First-principles data

CaSn2Te3 (calcium tin telluride) (space group No. 164) by r2SCAN + SOC -> valence spin splitting 0.00 meV, valence spin splitting coefficient α 0.00 eV Å, conduction split off energy 0.43 eV, conduction spin splitting 0.00 meV, conduction spin splitting coefficient α 0.00 eV Å
BaSrHfS4 (space group I4mm) by r2SCAN + SOC -> valence spin splitting 0.00 meV, conduction spin splitting 0.00 meV
hcp Ar (space group P63/mmc) by r2SCAN + SOC -> valence spin splitting 0.00 meV, valence spin splitting coefficient α 0.00 eV Å, conduction spin splitting 0.00 meV, conduction spin splitting coefficient α 0.00 eV Å
K2CaZnAs2 (potassium calcium zinc arsenide) (space group No. 72) by r2SCAN + SOC -> valence spin splitting 0.00 meV, valence spin splitting coefficient α 0.00 eV Å, conduction spin splitting 0.00 meV, conduction spin splitting coefficient α 0.00 eV Å
Na2CdPtO4 (sodium cadmium platinum oxide) (space group No. 10) by r2SCAN + SOC -> valence spin splitting 0.00 meV, valence spin splitting coefficient α 0.00 eV Å, conduction spin splitting 0.00 meV, conduction spin splitting coefficient α 0.00 eV Å
La2Se2S (space group No. 72) by r2SCAN + SOC -> valence spin splitting 0.00 meV, valence spin splitting coefficient α 0.00 eV Å, conduction spin splitting 0.00 meV, conduction spin splitting coefficient α 0.00 eV Å
SnSi2S6 (space group No. 15) by r2SCAN + SOC -> valence spin splitting 0.00 meV, valence spin splitting coefficient α 0.00 eV Å, conduction spin splitting 0.00 meV, conduction spin splitting coefficient α 0.00 eV Å
Li2(BH4)(NH2) (space group No. 148) by r2SCAN + SOC -> valence spin splitting 0.00 meV, valence spin splitting coefficient α 0.00 eV Å, conduction spin splitting 0.00 meV, conduction spin splitting coefficient α 0.00 eV Å
K4V2O5Se2 (space group No. 12) by r2SCAN + SOC -> valence spin splitting 0.00 meV, valence spin splitting coefficient α 0.00 eV Å, conduction spin splitting 0.00 meV, conduction spin splitting coefficient α 0.00 eV Å
Ag(XeF2)2(PF6) (space group No. 140) by r2SCAN + SOC -> valence spin splitting 0.00 meV, valence spin splitting coefficient α 0.00 eV Å, conduction spin splitting 0.00 meV, conduction spin splitting coefficient α 0.00 eV Å
BaAgInSe3 (barium silver indium selenide) (space group No. 11) by r2SCAN + SOC -> valence spin splitting 0.00 meV, valence spin splitting coefficient α 0.00 eV Å, conduction spin splitting 0.00 meV, conduction spin splitting coefficient α 0.00 eV Å
K-Ba-Hg-Bi compound KBaHgBi (space group No. 216) by r2SCAN + SOC -> valence spin splitting 99 meV, valence spin splitting coefficient α 1.6 eV Å, conduction spin splitting 12 meV
Sr3AlHO4 (space group No. 140) by r2SCAN + SOC -> valence spin splitting 0.00 meV, valence spin splitting coefficient α 0.00 eV Å, conduction spin splitting 0.00 meV, conduction spin splitting coefficient α 0.00 eV Å
NaBi(CO3)2 (space group No. 26) by r2SCAN + SOC -> valence spin splitting 0.00 meV, conduction spin splitting 110 meV, conduction spin splitting coefficient α 0.67 eV Å
CaAl4S7 (calcium aluminum sulfide) (space group No. 31) by r2SCAN + SOC -> valence spin splitting 3 meV, conduction spin splitting 0.00 meV
BaCN2 (barium carbodiimide) (space group No. 167) by r2SCAN + SOC -> valence spin splitting 0.00 meV, valence spin splitting coefficient α 0.00 eV Å, conduction spin splitting 0.00 meV, conduction spin splitting coefficient α 0.00 eV Å
Ba2SiSe4 (space group No. 40) by r2SCAN + SOC -> valence spin splitting 0.00 meV, valence spin splitting coefficient α 0.18 eV Å, conduction spin splitting 0.00 meV
CaSn4Te5 (space group Immm) by r2SCAN + SOC -> valence spin splitting 0.00 meV, valence spin splitting coefficient α 0.00 eV Å, conduction spin splitting 0.00 meV, conduction spin splitting coefficient α 0.00 eV Å
C7H9ClO3 (space group No. 4) by r2SCAN + SOC -> valence spin splitting 0.00 meV, conduction spin splitting 0.00 meV
K2Mg(NH2)4 (space group No. 14) by r2SCAN + SOC -> valence spin splitting 0.00 meV, valence spin splitting coefficient α 0.00 eV Å, conduction spin splitting 0.00 meV, conduction spin splitting coefficient α 0.00 eV Å
C13H9ClN4OS (space group No. 2) by r2SCAN + SOC -> valence spin splitting 0.00 meV, valence spin splitting coefficient α 0.00 eV Å, conduction spin splitting 0.00 meV, conduction spin splitting coefficient α 0.00 eV Å
KTlZn2Cl8 (potassium thallium zinc chloride) (space group No. 12) by r2SCAN + SOC -> valence spin splitting 0.00 meV, valence spin splitting coefficient α 0.00 eV Å, conduction spin splitting 0.00 meV, conduction spin splitting coefficient α 0.00 eV Å
FrSnSb (francium tin antimonide) (space group No. 186) by r2SCAN + SOC -> valence spin splitting 210 meV, conduction spin splitting 120 meV, conduction spin splitting coefficient α 1.4 eV Å
C5H7N2O3PZn (space group No. 14) by r2SCAN + SOC -> valence spin splitting 0.00 meV, valence spin splitting coefficient α 0.00 eV Å, conduction spin splitting 0.00 meV, conduction spin splitting coefficient α 0.00 eV Å